First-principles data

[r²SCAN] HfSiO4 (space group I41/amd), Ru migration by the interstitial mechanism, path: the lowest for long-range travel along one line, charge +2 (remark: a change of spin could lower the barrier; the supercell may bias an open shell's anisotropy; a doubtful electronic state; not checked against measurements): slope of migration energy vs. tensile biaxial strain in the (001) plane = -258 meV/%, strain sensitivity of the diffusion (migration) barrier, ∂Em/∂ε, uniaxial stress along [100], tension positive = -122 meV/%
[r²SCAN] argutite (germania), diffusion of interstitial Ag, path: the lowest for long-range travel along one line, charge +2 (remark: the supercell may bias an open shell's anisotropy; not checked against measurements): slope of migration energy vs. tensile biaxial strain in the (001) plane = -7 meV/%, strain sensitivity of the diffusion (migration) barrier, ∂Em/∂ε, uniaxial stress along [100], tension positive = -2 meV/%